{"formula": "monoclinic HfO2", "sg": "P21/c, no. 14", "case": "hafnium-site rhenium, most stable geometry for each charge state", "xc": "DFT-HSE06", "remark": "not checked against measurements", "ΔV_rel (q = -1, EF = EV) [Å3]": 1.4, "Ω_rel for q = -1 with EF at the conduction-band minimum [Å3]": 1.4}
{"formula": "α-Al2O3", "case": "pair made of an aluminum-site vacancy and an oxygen-site vacancy, most stable geometry for each charge state", "xc": "HSEsol", "remark": "not checked against measurements", "ΔV_rel (q = -1, EF = EV) [Å3]": 4.1, "Ω_rel for q = -1 with EF at the conduction-band minimum [Å3]": -3.9, "sensitivity of the defect formation energy to biaxial tensile strain in the (001) plane, charge state -1, electron chemical potential at the VBM [meV/%]": -173, "dE_f/dε for uniaxial stress ∥ [100] (ε > 0 in tension, q = -1, EF = E_VBM, min. over orientations) [meV/%]": -97, "max ∂E_form/∂ε for [100] uniaxial stress, tension positive, maximum taken over orientations, charge state q = -1, εF = VBM [meV/%]": -9}
{"formula": "alpha-Ti", "sg": "P63/mmc, no. 194", "case": "silver on a lattice site", "xc": "DFT-PBEsol", "remark": "this method missed its lab check", "Ω_rel [Å3]": -0.6, "slope of the defect formation energy versus biaxial strain in the (001) plane (tensile positive) [meV/%]": 25, "formation energy change per unit tensile strain under [100] uniaxial stress [meV/%]": 7}
{"formula": "GaAs", "sg": "F-43m, no. 216", "case": "Fe substituting for Ga at an intrinsic stacking fault (ISF) on (111), charge state 0", "xc": "r²SCAN (VASP)", "defect relaxation volume away from the fault, in the bulk-like region [Å3]": -0.9}